Simulation summary

| crystal | space group | theory | surface energy [J/m²] |
|---|---|---|---|
| (0001)-oriented Dy₃O₄F surface | #166 | DFT-r2SCAN | 0.46 |